Ba3Zn4Si4 (Immm), neutral Zn interstitial, 33-atom cell, from the pure elements | PET-OMAD-S (machine-learned potential) | formation energy 1.27 eV
BaIn2Te4 (P4/nbm), neutral In vacancy (site 1 of 2), 28-atom cell, from the pure elements | PBEsol | formation energy 2.64 eV
In4Ga3P2As5 (R3m), neutral V(In) (site 3 of 4), 42-atom host supercell, chemical potentials taken from the elemental phases | PBEsol (remark: doubtful) | formation energy 2.52 eV
SnGe4SiN8 (F-43m), neutral O(i), 28-atom host supercell, chemical potentials taken from the elemental phases | MACE-MPA-0 (machine-learned potential) | formation energy 0.63 eV
NbTi2Si3C6 (P3m1), neutral V(Nb), 48-atom host supercell, chemical potentials taken from the elemental phases | r2SCAN+SOC | formation energy 3.78 eV
Cd4ZnSeTe4 (Cm), neutral Cd vacancy (site 3 of 4), 30-atom cell, from the pure elements | PBEsol | formation energy 2.42 eV
Fe2Pd9Ni (P4/mmm), neutral V(Fe), 48-atom host supercell, chemical potentials taken from the elemental phases | SevenNet-l3i5 (machine-learned potential) | formation energy 1.19 eV
Sc3Ir2Sn (P4/mmm), neutral O(i), 24-atom host supercell, chemical potentials taken from the elemental phases | r²SCAN | formation energy -3.41 eV
Hf2TiZrO8 (I-4), neutral Zr(Hf) (8-fold site), 48-atom host supercell, chemical potentials taken from the elemental phases | r2SCAN+D3(BJ)-ATM (remark: doubtful: it includes the strain energy of another functional's geometry) | formation energy 0.11 eV
KNaLi2S2 (P4mm), neutral K(Na), 24-atom host supercell, chemical potentials taken from the elemental phases | HSE06 (remark: doubtful: it includes the strain energy of another functional's geometry) | formation energy -0.13 eV
Mg5Zn4Al4 (P-1), neutral Zn(Mg) (4-fold site), 26-atom host supercell, chemical potentials taken from the elemental phases | PBEsol | formation energy 0.05 eV
NiAs-type nickel polonide, neutral V(Po), Ni-rich limit, 32-atom supercell | LDA (remark: doubtful: it includes the strain energy of another functional's geometry) | formation energy 2.99 eV
CsGdS2 (P63/mmc), neutral Cs vacancy, 32-atom cell, from the pure elements | r²SCAN | formation energy 3.46 eV
NiAgIn4 (P4/mmm), neutral Ni(In), 24-atom host supercell, chemical potentials taken from the elemental phases | LDA (remark: doubtful: it includes the strain energy of another functional's geometry) | formation energy 1.50 eV
Sr3HfV2O9 (P-3m1), neutral H(i), 30-atom host supercell, chemical potentials taken from the elemental phases | r²SCAN (remark: doubtful) | formation energy 3.20 eV
Y2Rh5P2 (P4/mmm), neutral V(Rh) (14-fold site), 36-atom host supercell, chemical potentials taken from the elemental phases | PBEsol | formation energy 1.51 eV